DFT results

[HSE] α-GeSe, carriers: electrons: smallest vertical energy difference, up to 5 eV, between the electron band and the next band near the conduction band edge in HSE06 = 0.92 eV, maximum-to-minimum ratio of the conduction-band effective mass in the layer plane, calculated with HSE06 = 5.4, lowest intralayer electron effective mass m_e* with the HSE06 hybrid functional = 0.11 m_0
[r²SCAN] LiAl2PS2 (Cmc21): κ_L along the highest-κ direction at room temperature (r2SCAN, BTE) = 42.39 W/m·K
[r2SCAN+rVV10] Na2Cu2SeS (P-6m2): theoretical density = 4.27 g/cm3, formation energy with respect to competing phases = 42 meV/atom, E_coh = 3.46 eV per atom
[GGA-PBEsol] terbium yttrium nitride Tb5YN4 (P-3m1): formation enthalpy = -1.42 eV per atom
[r²SCAN] SiBCP (P3m1): theoretical density = 3.08 g/cm3, formation energy with respect to competing phases = 144 meV/atom, E_coh = 5.71 eV per atom
[HSE] Ag4Bi2O5 (Pnna): calculated E_g = 2.84 eV
[r2SCAN+rVV10] CaCdSeS (R3m), (11-20) surface plane: surface energy γ = 0.89 J m⁻²
[Boltzmann equation in r2SCAN+U] calcium tungsten oxide Ca3WO6 (R3), temperature: 300: average κ_lat (r2SCAN+U, 300 K) = 4.78 W/m·K, κ_lat along the lowest-conductivity axis (T = 300 K, BTE, r²SCAN+U) = 4.01 W/m·K, κ_L,max/κ_L,min at room temperature from the r²SCAN+U phonon BTE = 1.29, mean phonon Γ/ω (r2SCAN+U, 300 K) = 2.6 %, proportion of κ_lat due to intermode phonon tunnelling at room temperature (Boltzmann transport, r²SCAN+U) = 7.46 %